Simulation summary

compound & space group & system & observed & theory & remark & result \\
\hline
Hf$_2$PdSb$_3$ & P$\bar{4}$m2 & after r2SCAN structural relaxation & - & PBEsol + Boltzmann transport with a constant mean free path & not checked against measurements & transverse orbital magnetoresistance Δρ/ρ (averaged over three axes, with field times mean free path at 100 T nm) 2.6 %; transverse orbital magnetoresistance Δρ/ρ (averaged over three axes, with field times mean free path at 1000 T nm) 67 %; longitudinal orbital magnetoresistance Δρ/ρ (averaged over three axes, with field times mean free path at 100 T nm) 1.1 %; longitudinal orbital magnetoresistance Δρ/ρ (averaged over three axes, with field times mean free path at 1000 T nm) 12 % \\
SiMe2(NMe2)2 adsorbed on bare Ti(0001) & - & associative (non-dissociative) adsorption at 0.84 nm⁻² & - & vdW-DF2 & the same calculation in r2SCAN+rVV10 missed its lab check; at best metastable, as a reacted form is lower in r2SCAN+rVV10 & adsorption energy (negative if bound) -1.05 eV \\
Heusler Ni$_2$ScAl & - & - & a = 5.99 Å (MnCu2Al type) & r²SCAN & - & lattice constant a 6.0077 Å \\
Ca + Se system (two neutral atoms in free space) & - & pair energy minus the sum of the isolated-atom energies, lowest state found & - & scalar-relativistic CCSD(T) & not checked against measurements & interaction energy (0.4 Å apart) 2420.1 eV; interaction energy (0.45 Å apart) 1732.8 eV; interaction energy (0.5 Å apart) 1243.9 eV; interaction energy (0.6 Å apart) 694.6 eV; interaction energy (0.7 Å apart) 426.4 eV; interaction energy (0.8 Å apart) 276.8 eV \\
Sb_Sn in free-standing puckered monolayer SnS & - & - & - & HSE06 & not checked against measurements & formation energy when neutral (from solid Sb and α-Sn) 1.42 eV \\
tetragonal (P4mm) PbTiO$_3$(001) sandwiched between short-circuited Pt(001) electrodes & - & 17 cation planes thick, ending in TiO2, fcc Pt strained to fit the film, abrupt single-domain model, with Sn in place of all the outermost cations at its top interface, polarized toward the top interface, planes counted from the interface that the polarization points away from & - & r²SCAN+rVV10 & not checked against measurements & mean cation Bader charge in cation plane 7 2.27 e; mean cation Bader charge in cation plane 8 1.42 e; mean cation Bader charge in cation plane 9 2.27 e; mean cation Bader charge in cation plane 10 1.42 e; mean cation Bader charge in cation plane 11 2.27 e; mean cation Bader charge in cation plane 12 1.42 e \\
amorphous InZnO_x (In/Zn = 1/1) & - & Zn atom (bonded to 4 O; 3.13 Å from the defect) at an O vacancy (charge 0; the missing O was bonded to 4 In; nearest metals In at 1.7 Å, In at 2.2 Å, In at 2.3 Å, In at 2.6 Å and Zn at 3.1 Å) & - & LAK on r²SCAN geometries & such values missed their lab check; a learned potential made the glass; includes a lasting rearrangement of the glass & quadrupole coupling C_Q of ⁶⁷Zn 16.1 MHz \\
substitutional N at the Ru site 1.3 Å below the Al-terminated RuAl(100) surface & - & N displaced from the lattice site after relaxation & - & rev-vdW-DF2 & this method missed its lab check on pure metals & substitution energy (N taken from gaseous NH3 minus 3/2 H2, Ru returned to solid Ru) 0.97 eV; segregation energy (from the like site 4.3 Å deep, negative if this site is favored) -1.82 eV \\
4H-SiC & P6$_3$mc & silicon-site vacancy next to a phosphorus-on-silicon substitution (V$_\text{Si}$–P$_\text{Si}$), 4H polytype, charge -3, on the Si site with 4 C at 1.88 to 1.89 Å and the Si site with 4 C at 1.89 to 1.90 Å, atom: C with 3 Si at 1.77 Å, 2.1 Å from the defect & - & r²SCAN & - & Bader charge of C (ground state) -2.65 e; change in the Bader charge of C (from the perfect crystal) 0.08 e \\
amorphous form of In$_2$O$_3$ & - & O atom (bonded to 4 In at 2.15 to 2.35 Å) (the lower in coupling of 2 such), defect-free, melt-quenched sample 1 & - & HSE06 on r²SCAN geometries & such values missed their lab check; a learned potential made the glass & quadrupole coupling C_Q of ¹⁷O 2.20 MHz \\
Rh & Fm$\bar{3}$m & under [100] uniaxial tensile stress & - & r²SCAN & run without spin, though a magnetic state lies lower at the highest stress; past the first instability in r2SCAN & distance between the Rh-Rh neighbours that the load stretches most (at 12.5% tensile strain) 2.822 Å; distance between the Rh-Rh neighbours that the load stretches most (at 15% tensile strain) 2.852 Å; distance between the Rh-Rh neighbours that the load stretches most (at 17.5% tensile strain) 2.881 Å; distance between the Rh-Rh neighbours that the load stretches most (at 20% tensile strain) 2.912 Å; distance between the Rh-Rh neighbours that the load stretches most (at 22.5% tensile strain) 2.944 Å; distance between the Rh-Rh neighbours that the load stretches most (at 25% tensile strain) 2.977 Å \\
wurtzite-type GaN containing O at 12.5% of anion sites and charge-balancing cation vacancies at 4.17% of cation sites & - & Ga$_{46}$N$_{42}$O$_6$ cell at its equilibrium lattice parameters & - & HSE06 on r²SCAN+rVV10 geometries & this method missed its lab check & theoretical band gap (counting any defect levels) 2.67 eV \\